First-principles data

| Compound | System | Theory | Remark | Result |
|---|---|---|---|---|
| a free-standing (-101) film of 8 cation layers cut from monoclinic (P21/c) Hf0.5Zr0.5O2 | Hf and Zr in alternate planes, with 1 × (O replaced by 2 Cl) on each face per 35 Å² cell | r2SCAN+rVV10 | not checked against measurements | spacing between cation layers 1 and 2 (counted from the surface, mean of both faces) 1.875 Å; spacing between cation layers 2 and 3 (counted from the surface, mean of both faces) 2.050 Å; spacing between cation layers 3 and 4 (counted from the surface, mean of both faces) 1.981 Å; spacing between cation layers 4 and 5 (counted from the surface, mean of both faces) 1.979 Å |
| a free-standing (111) film of 5 cation layers cut from polar orthorhombic (Pca21) ZrO2 | polar axis c, with 1 × (3 O replaced by 2 N) on each face per 46 Å² cell | r2SCAN+rVV10 | not checked against measurements; it may have no barrier to the lower form; only metastable | spacing between cation layers 1 and 2 (counted from the polarization's positive face) 2.939 Å; spacing between cation layers 2 and 3 (counted from the polarization's positive face) 3.030 Å; spacing between cation layers 3 and 4 (counted from the polarization's positive face) 3.031 Å; spacing between cation layers 4 and 5 (counted from the polarization's positive face) 2.893 Å |
| freestanding (110)-oriented tetragonal HfO₂ (P42/nmc) thin film with a thickness of 2 cation layers | planes indexed using lattice constants 3.6, 3.6, 5.2 Å, after adsorption of 2 H₂O on each face of the 26 Å² cell | r2SCAN+rVV10 | not checked against measurements | spacing between cation layers 1 and 2 (counted from the surface, mean of both faces) 2.542 Å |